The (110) surface of LaPtGe (I41md) (6.0 Å film) was studied in r2SCAN+SOC, where its theoretical band gap equals 0.00 eV. Measurements on bulk LaPtGe (tI12 (LaPtSi type), I41md) find a band gap of 0 eV (a metal, no gap). Within DFT (PBEsol), the (0001) surface of Nb2Mn (P-3m1) (8.5 Å film) (remark: doubtful: it includes the strain energy of another functional's geometry) is found to have a surface energy of 2.63 J/m². TiPdSi2 (Pmc2_1, no. 26) was studied in PET-OMAD-S (machine-learned potential) (remark: without LO-TO splitting), where its highest zone-center phonon frequency equals 433 cm⁻¹. RhCo2Ni (Pmm2, no. 25) was studied in DFT (r2SCAN), where its net magnetic moment equals 1.36 μB per atom. Within DFT (PBE), a RhCuAl4(100) slab (I422, no. 97) (9.0 Å film) is found to have a work function of 4.07 eV. Within DFT (PBEsol), a 2D sheet of Si5GeP6 is found to have an energy of mixing from GeP and SiP as such sheets of 4.341 meV/atom. Within DFT (LDA), a HInO2(110) slab (Pmn2_1, no. 31) (13.6 Å film) is found to have an electron affinity of 5.66 eV. Within SevenNet-l3i5 (machine-learned potential), ordered PbHf0.5Ti0.5O3 (P4mm, no. 99) is found to have a volume of 13.9 Å³ per atom. Within PBE+D3(BJ), Br substituting for Te in Sn2S2SeTe (P3m1) (under -2% of biaxial strain in the (0001) plane (on the ordered crystal's own axes), 1 in 4) is found to have a substitution energy of -1.23 eV. a NaYF4(11-20) slab (R-3m, no. 166) (5.7 Å film) was studied in HSEsol, where its ionization potential equals 9.26 eV. Within PET-OMat-S+D3(BJ) (machine-learned potential), Bi2Te2Se (R-3m, no. 166) is found to have a volume of 31.6 Å³ per atom. A sheet of Janus SnSSe (P3m1) (4 layers) was studied in DFT (LDA), where its cleavage energy equals 0.20 J/m². Within PET-OMat-S (machine-learned potential), CoPtNi (Imm2, no. 44) is found to have a volume of 12.6 Å³ per atom. Within DFT (PBEsol), AuCu3Sn4 (C2/m, no. 12) is found to have a lowest optical phonon at the zone centre (negative if imaginary) of 50.78 cm⁻¹. Within hybrid DFT (HSE06), an ordered ScIn0.5Ga0.5O3(10-10) slab (P-3m1, no. 164) (11.7 Å film) is found to have an electron affinity of 2.93 eV. Ta2VN3 (P-6) was studied in PET-MAD-S 1.6 (machine-learned potential), where its elastic constant C44 equals 163.8 GPa and its Poisson's ratio (Hill average) equals 0.254.